Computed values

compound, system, method, remark, result
polar Pca2₁ HfO2 with cation-site Al and anion-site H fractions of 6.25% and 3.12% respectively, "zero external stress, one Hf30Al2O62H2 SQS supercell, one domain, index 1 for the long axis and 3 for the polar axis, pointing along P relative to fluorite", r2SCAN, not checked against measurements, stiffness tensor element c44 95 GPa; stiffness tensor element c55 76 GPa; stiffness tensor element c66 121 GPa
ZnCl2 on Zn/Ru(0001) at an Zn precoverage of 15.7 atoms/nm², slab area 1.02 × 10⁻¹⁴ cm² per cell, rev-vdW-DF2, -, shortest bond between an Zn atom of the adsorbate and an Zn atom of the surface 2.62 Å; shortest Cl–Zn bond length between adsorbate and surface 2.42 Å; longest Zn–Cl bond in the adsorbed species 2.41 Å